Computed values

Calculations on a film of AlInN2(010) [wurtzite (10-10)] on LaCrO3(110) with r2SCAN+rVV10 yield a W_sep of 1.82 J/m2, a shortest nearest-neighbour distance across the interface of 2.13 Å and an interface dipole Δ of 1.08 eV.
Calculations on P-4m2 AlGaAs2(112) [zincblende (110)] on R-3 CaSnO3(10-14) with r2SCAN+rVV10 yield a W_sep of 1.62 J/m2, a shortest nearest-neighbour distance across the interface of 1.77 Å and an interface dipole Δ of 0.728 eV.
Calculations on a film of YMg(100) on SrAgP(10-10) with r2SCAN+rVV10 (remark: this method failed a lab check: work of separation) yield a W_sep of 1.65 J/m2.
With r2SCAN+rVV10, we obtain for a film of Pd(111) on GdNbO4(110), fit 2 (remark: this method failed a lab check: work of separation) a W_sep of 1.22 J/m2.